{"formula": "lone zirconium atom on a free-standing one-layer 1T-HfS2 membrane with one missing S atom in the top face", "xc": "RPBE on r2SCAN+rVV10 geometries", "remark": "the same calculation in r2SCAN+rVV10 missed its lab check; a site away from the opening is lower", "binding energy (at its deepest site, against the free atom, positive if bound) [eV]": 5.00, "energy relative to an adatom on the pristine sheet (at its deepest site) [eV]": -0.38}
{"formula": "NiSi (nickel monosilicide)", "sg": "Pnma, orthorhombic", "case": "C_Ni–C_Ni pair (both C atoms off-center), MnP-type structure, 96-site supercell", "xc": "r2SCAN", "remark": "not checked against measurements; may include binding to the vacancy beside C; the two sharing one site, which wasn't tried, may be lower; the interaction reaches far, so further shells and periodic images may matter", "binding energy (of the most stable configuration found, positive if they attract) [eV]": 1.269}
{"formula": "W (tungsten)", "sg": "Im-3m, cubic", "case": "complex formed by two interstitial oxygen atoms, supercell of 108 sites, d(O–O) = 2.11 Å, 2 host neighbors in common, CN(O–W) = 4 each", "xc": "RPBE on rescaled r2SCAN geometries", "remark": "not checked against measurements; the interaction reaches far, so further shells and periodic images may matter", "binding energy (positive if they attract) [eV]": 0.669}
{"formula": "one Hf adatom on free-standing monolayer 1H-MoS2 with one Mo replaced by Re", "xc": "HSE06+rVV10 on r2SCAN+rVV10 geometries", "remark": "the same calculation in r2SCAN+rVV10 missed its lab check; a lower state that displaces an atom of the sheet isn't counted", "binding energy (at its deepest site, against the free atom, positive if bound) [eV]": 4.68, "energy relative to an adatom on the pristine sheet (at its deepest site) [eV]": -2.04}
{"formula": "one Y atom on suspended single-layer 1T-SnS2 with a closest-spaced pair of V_S, one per face", "xc": "rev-vdW-DF2 on r2SCAN+rVV10 geometries", "remark": "the same calculation in r2SCAN+rVV10 missed its lab check; a lower state that displaces an atom of the sheet isn't counted", "binding energy (at its deepest site, against the free atom, positive if bound) [eV]": 6.18, "energy relative to an adatom on the pristine sheet (at its deepest site) [eV]": -0.16}
{"formula": "single Sr adatom on a free-standing pristine GaSe monolayer", "xc": "r2SCAN+rVV10", "remark": "this method missed its lab check", "binding energy (at its deepest site, against the free atom, positive if bound) [eV]": 1.74, "energy relative to the free atom (at the transition state for passing through) [eV]": 0.37, "energy relative to bulk Sr (at its deepest site) [eV]": 0.24, "energy relative to bulk Sr (at the transition state for passing through) [eV]": 2.35}
{"formula": "one Pb atom on free-standing monolayer h-BN with a four-atom hole (one N and its three neighbours) whose 6 rim atoms each carry one H", "xc": "HSE06+rVV10 on r2SCAN+rVV10 geometries", "remark": "the same calculation in r2SCAN+rVV10 missed its lab check", "binding energy (at its deepest site, against the free atom, positive if bound) [eV]": 0.62, "energy relative to the free atom (at the transition state for passing through) [eV]": 1.31, "energy relative to an adatom on the pristine sheet (at its deepest site) [eV]": -0.12, "energy relative to an adatom on the pristine sheet (at the transition state for passing through) [eV]": 1.82}
{"formula": "RuAl (ruthenium aluminide)", "sg": "Pm-3m, cubic", "case": "C-H interstitial pair, CsCl type structure, 108-site supercell, 1.99 Å apart, sharing 3 host neighbours, C beside 2 Al and 4 Ru, H beside 2 Al and 2 Ru", "xc": "PBEsol on rescaled r2SCAN geometries", "remark": "not checked against measurements", "binding energy (positive if they attract) [eV]": -0.654}
{"formula": "Ag (silver)", "sg": "Fm-3m, cubic", "case": "In_Ag–Mn_Ag defect pair, 108 atoms in the defect-free supercell", "xc": "r2SCAN", "remark": "this method missed its lab check on indium's pairs in Cu and Ag", "binding energy (of the most stable configuration found, positive if they attract) [eV]": 0.006}
{"formula": "Cu (copper)", "sg": "Fm-3m, cubic", "case": "pair of substitutional manganese atoms on the Cu sublattice, 108-site supercell, 3.55 Å apart on lattice sites 3.57 Å apart, 4 shared host neighbours, parallel moments", "xc": "PBEsol on rescaled r2SCAN geometries", "remark": "the same calculation in r2SCAN missed its lab check on indium's pairs in Cu and Ag", "binding energy (positive if they attract) [eV]": 0.040}
{"formula": "Mo (molybdenum)", "sg": "Im-3m, cubic", "case": "pair of substitutional aluminum (replacing molybdenum) and interstitial boron atoms, cell with 108 lattice sites, defect–defect distance 1.96 Å, 4 bridging host atoms, B 5-fold coordinated to Mo", "xc": "r2SCAN", "remark": "not checked against measurements; too high if a lone guest has a lower form; the interaction reaches far, so further shells and periodic images may matter", "binding energy (positive if they attract) [eV]": 0.354}
{"formula": "isolated H atom on suspended monolayer h-BN with one B monovacancy", "xc": "r2SCAN+rVV10", "remark": "barely checked against measurements", "binding energy (at its deepest site, against the free atom, positive if bound) [eV]": 5.06, "energy relative to ½ H2 (at its deepest site) [eV]": -2.73, "energy relative to an adatom on the pristine sheet (at its deepest site) [eV]": -4.99}